Simulation summary

formula & system & theory & remark & thermochemical threshold E$_{th}$(0 K) [eV] \\
\hline
gas-phase dissociative ionization e⁻ + TaCl4(OMe) → TaCl4⁺ + OCH3 + 2 e⁻ & - & B2GP-PLYP-D3(BJ)//ωB97X-D3(BJ) & not checked against measurements & 11.28 \\
gas-phase dissociative ionization e⁻ + GaH(NMe2)2 → GaH(NMe2)⁺ + NMe2 + 2 e⁻ & - & B2GP-PLYP-D3(BJ)//ωB97X-D3(BJ) & not checked against measurements & 9.75 \\
the gas-phase dissociative ionization e⁻ + NH2Br → NHBr + H⁺ + 2 e⁻ & - & B2GP-PLYP-D3(BJ)//ωB97X-D3(BJ) & not checked against measurements & 17.47 \\
gas-phase dissociative electron attachment e⁻ + SiMe3(NC4H8) → SiMe2(NC4H8) + CH3⁻ & ligand: pyrrolidino & ωB97M-V//ωB97X-D3(BJ) & not checked against measurements & 3.90 \\
gas-phase dissociative ionization e⁻ + Rh(iPr-amd)(CO) → Rh(iPr-amd) + CO⁺ + 2 e⁻ & iPr-amd: N,N'-diisopropylacetamidinato & r²SCAN-D4//ωB97X-D3(BJ) & not checked against measurements; a ground state's spin is unsure & 16.64 \\
SeF$_5$⁺ formation from gas-phase SeF$_6$ (e⁻ + SeF$_6$ → SeF$_5$⁺ + F + 2e⁻) & - & r²SCAN-D4//ωB97X-D3(BJ) & not checked against measurements & 14.49 \\
gas-phase dissociative ionization e⁻ + MgH(OEt) → MgH⁺ + OEt + 2 e⁻ & - & B2GP-PLYP-D3(BJ)//ωB97X-D3(BJ) & not checked against measurements; a structure keeps a stray imaginary mode & 11.14 \\
the gas-phase ion-pair formation e⁻ + FCO → CO⁺ + F⁻ + e⁻ & - & B2GP-PLYP-D3(BJ)//ωB97X-D3(BJ) & not checked against measurements & 12.18 \\
reaction SiHFCl(g) + e⁻ → SiHCl⁺(g) + F⁻(g) + e⁻ & - & B2GP-PLYP-D3(BJ)//ωB97X-D3(BJ) & not checked against measurements & 10.81 \\
the gas-phase dissociative ionization e⁻ + SiBr2 → SiBr⁺ + Br + 2 e⁻ & - & PBE0-D3(BJ)//ωB97X-D3(BJ) & not checked against measurements & 11.08 \\
gas-phase dissociative electron attachment e⁻ + InMe2(OH) → InMe(OH)⁻ + CH3 & - & ωB97M-V//ωB97X-D3(BJ) & not checked against measurements & 1.02 \\
reaction BiF$_3$(g) + e⁻ → BiF$_2$⁺(g) + F⁻(g) + e⁻ & - & ωB97M-V//ωB97X-D3(BJ) & not checked against measurements & 9.77 \\